Simulation summary

Task: estimate the r2SCAN+rVV10 result for the band of the S-H stretch of SH bonded to Zn (one mode per cell) at the reacting site before the step S-H* + MoO2Cl2 → S-MoO2Cl* + HCl on zinc-blende ZnS(110), with one H2S for each top Zn, a third of them split into SH and H (1.2 nm² cell).
Answer: harmonic wavenumber 2650 cm-1, anharmonic wavenumber (Morse estimate) 2543 cm-1 and harmonic wavenumber with D in place of H 1902 cm-1

Q: What does PBEsol give for the band of the skeletal bend at CH bonded to two C and Hf (the 2nd highest in wavenumber of 3 such; 2 modes per cell) at the reacting site after the step O-H* + Hf(MeCp)2Me(OMe) → O-Hf(MeCp)2Me* + MeOH on α-cristobalite SiO2(101) with 4.9 single silanols per nm² (1.6 nm² cell) (remark: such values missed their lab check in r2SCAN+rVV10; the product may have lower forms)?
A: The harmonic wavenumber (intensity-weighted mean) is 608 cm-1.

Q: What does r2SCAN give for a defect pair of a vacancy on the O sublattice and a H interstitial (V_O–H_i) in quartz-type germanium dioxide (charge +1, C1 symmetry, local vibrational mode: the highest of 4, mainly a stretch of O-H) (remark: rough, as the stretch pulls hard on its neighbours)?
A: The harmonic wavenumber is 3210 cm-1, the harmonic wavenumber (D in place of the defect's H) is 2342 cm-1 and the harmonic wavenumber (¹⁸O in place of ¹⁶O at an O 1.00 Å from the defect's H) is 3198 cm-1.

Task: estimate the PBEsol result for the band of the antisymmetric Hf-O stretch of O bonded to three Hf and Ru (mixed with the Hf-O stretch of O bonded to two Hf and Ru; the lower in wavenumber of 2 such; 2 modes per cell) at the reacting site after the step O-H* + RuCp2 → O-Ru(C5H5)* + CpH on hydroxylated (-111) surface of monoclinic HfO2 with 2.3 terminal OH/nm² and 2.3 bridging OH/nm² (1.3 nm² surface cell) (remark: such values missed their lab check in r2SCAN+rVV10; the product may have lower forms).
Answer: harmonic wavenumber (intensity-weighted mean) 547 cm-1

Task: estimate the rev-vdW-DF2 result for the band of the Ga-O stretch of OH bonded to Ga and Mo (one mode per cell) at the reacting site before the step O-MoO2Cl* + H2O → O-MoO2(OH)* + HCl (earlier: MoO2Cl2 binds at O-H and loses Cl as HCl) on amorphous InGaZnO4 with 6.9 OH/nm² (1.2 nm² surface cell) (remark: such values missed their lab check in r2SCAN+rVV10; one small patch, and a learned potential made the glass).
Answer: harmonic wavenumber 562 cm-1

Task: estimate the rev-vdW-DF2 result for the band of the bend of CH bonded to two C and Ir (the 2nd highest in wavenumber of 5 such; one mode per cell) at the reacting site after the step RuCp2 → Ru(C5H5)* + C5H5* on bare Ir(111) (1.0 nm² cell) (remark: such values missed their lab check in r2SCAN+rVV10; the product may have lower forms).
Answer: harmonic wavenumber 1218 cm-1

Q: What does PBEsol at r2SCAN's lattice give for a defect pair of substitutional Ga on the Al site and a N interstitial (Ga_Al–N_i) in 2H-aluminum nitride (charge +1, Cs symmetry, local vibrational mode: the only one, mainly a stretch of N-N)?
A: The harmonic wavenumber is 1497 cm-1.

Q: What does r2SCAN+rVV10 give for the band of the wag of H bonded to B and Ru (the lower in wavenumber of 2 such; one mode per cell) at the reacting site after the step BH3 → BH2* + H* on bare Ru(0001) surface (1.0 nm² surface cell) (remark: such values missed their lab check in r2SCAN+rVV10; the product may have lower forms)?
A: The harmonic wavenumber is 522 cm-1 and the harmonic wavenumber with D in place of H is 365 cm-1.